Calculated properties

[r2SCAN meta-GGA] Hf3V3Al6C10 in P-3m1 (remark: doubtful: it includes the strain energy of another functional's geometry): E_form = -0.53 eV atom⁻¹
[DFT (PBE)] Mo6PtSi in Pm-3 (remark: doubtful: it includes the strain energy of another functional's geometry): E_form = -0.21 eV atom⁻¹
[DFT (PBE)] K2TaNbO6 in R3m: E_form = -2.69 eV atom⁻¹
[r2SCAN meta-GGA] TlIn2P3 in P3m1 (remark: doubtful: it includes the strain energy of another functional's geometry): E_form = -0.19 eV atom⁻¹
[r2SCAN+D3(BJ)] Hf3SnO8 in Immm: E_form = -3.31 eV atom⁻¹
[DFT (PBE)] Nb5MoN6 in P-6m2 (remark: doubtful: it includes the strain energy of another functional's geometry): E_form = -1.01 eV atom⁻¹
[PBE+D3(BJ)] sphalerite (ZnS): E_form = -0.87 eV atom⁻¹; vs measured: formation enthalpy -203 kJ/mol (β)
[PET-OMat-S (machine-learned potential)] Sr2HgP2 in Ibam: E_form = -0.74 eV atom⁻¹
[AM05] Cd3PAs in Cmme: E_form = 0.18 eV atom⁻¹
[MACE-MPA-0 (machine-learned potential)] SnSeTe in P-3m1 (remark: doubtful: it includes the strain energy of another functional's geometry): E_form = -0.13 eV atom⁻¹
[PET-OMat-S (machine-learned potential)] TiSnS4 in P-3m1 (remark: doubtful: it includes the strain energy of another functional's geometry): E_form = -0.79 eV atom⁻¹
[PW91] CoVSe4 in Cmmm: E_form = -0.30 eV atom⁻¹